First-principles data

According to HSE06@PBE, CdZnTe2 in R3m (+2.25% shear strain between [1-100] and [11-20]) has a calculated E$_{g}$ (direct) of 1.474 eV.
At the HSE06@PBE level, a 2D sheet of MoSSe shows a calculated E$_{g}$ (direct) of 2.345 eV.
At the B3LYP level, Tl2SiBrI5 in I4mm shows a calculated E$_{g}$ (direct) of 1.027 eV.
According to HSE06, C$_{8}$Si$_{5}$Zr$_{3}$ in No. 156 (-1% uniaxial strain along [0001]) has a calculated E$_{g}$ (direct) of 1.573 eV.
At the PBEsol level, ordered Hf$_{0.25}$Ti$_{0.75}$O$_{2}$ in No. 21 (at 4 GPa) shows a calculated E$_{g}$ (direct) of 2.239 eV.
According to GLLB-SC, BaCa$_{2}$F$_{6}$ in No. 164 (on the lattice of SrCa2F6) has a calculated E$_{g}$ (direct) of 12.46 eV.
At the GFN1-xTB (tight binding) level, C$_{6}$Si$_{5}$Sn in No. 156 (-2.4% biaxial strain in the (0001) plane) shows a calculated E$_{g}$ (direct) of 2.362 eV.
According to GW (G0W0 from PBE), cubic SrTiO3 in Pm-3m (+2% biaxial strain in the (001) plane, other dimensions held) has a calculated E$_{g}$ (direct) of 3.439 eV. When unstrained SrTiO3 (cubic perovskite, Pm-3m) is measured, the smallest direct gap is 3.75 eV.